First-principles data

Q: What does r2SCAN give for L12 TiZn3 in Pm-3m?
A: The unscreened plasma energy of free electrons is 3.85 eV, the lowest plasmon is 14.44 eV, the plasmonic quality −ε1/ε2 at 633 nm is 0.36, the sunlight absorbed by an opaque piece is 44 %, the daylight through a 10 nm film is 40 % and the mean interband ε2 from 800 to 2500 nm is 42.

Q: What does r2SCAN+rVV10 give for ordered ZnI0.5Cl1.5 in No. 25?
A: The electron mass (along b) is 0.33 m_e, the electron mass (along a) is 0.39 m_e and the electron mass (along c) is 0.40 m_e.

Q: What does r2SCAN give for TiMnNiGa in F-43m?
A: The unscreened plasma energy of free electrons is 2.14 eV, the lowest plasmon is 15.81 eV, the sunlight absorbed by an opaque piece is 44 %, the daylight through a 10 nm film is 22 % and the mean interband ε2 from 800 to 2500 nm is 37.

Q: What does r2SCAN give for W2Ni5Pt5 in No. 12?
A: The permittivity at 633 nm (ε1) is -0.95 and the permittivity at 633 nm (ε2) is 42.

Task: estimate the r2SCAN result for Y2NiGe4 in No. 38.
Answer: electrons per atom (filled shells, Y 4d) 2.2, band centre from the Fermi level (filled shells, Y 4d) -2.70 eV, electrons per atom (filled shells, Ni 3d) 8.9, band centre from the Fermi level (filled shells, Ni 3d) -2.44 eV, electrons per atom (filled shells, Ge 4s) 1.4 and band centre from the Fermi level (filled shells, Ge 4s) -8.78 eV

Q: What does r2SCAN give for Na2PO2N in No. 36?
A: The nearest neighbours (P–O) is 1.56 Å, the nearest neighbours (P–N) is 1.62 Å and the nearest neighbours (Na–O) is 2.30 Å.

Q: What does r2SCAN+rVV10 shifted to the HSE06 gap give for NH4AsO2 in No. 14?
A: The refractive index at long wavelengths is 1.78, the electronic permittivity is 3.16, the refractive index at 589 nm is 1.81, the birefringence at long wavelengths is 0.107, the birefringence at 589 nm is 0.120 and the Abbe number is 33.

Q: What does r2SCAN+rVV10 give for GaSiSe in No. 166?
A: The hole mass (in the ab plane) is 1.2 m_e and the hole mass (along c) is 0.12 m_e.

Q: What does r2SCAN give for Zr2Fe5B4 in No. 69?
A: The mean Bader charge (Zr) is 1.67 e, the mean Bader charge (Fe) is -0.01 e and the mean Bader charge (B) is -0.82 e.

Task: estimate the r2SCAN+rVV10 result for C15H13Cl3EuN3O in No. 2.
Answer: other spins edge below the valence band top 0.00 eV and other spins edge above the conduction band bottom 2.77 eV

Task: estimate the HSE06 result for BaMnF5 in C2/c.
Answer: sizes of the largest moments within atomic spheres (Mn) 3.24 μB

Task: estimate the HSE06 result for RbMgUTe3 in P21/m.
Answer: calculated band gap 0.9 eV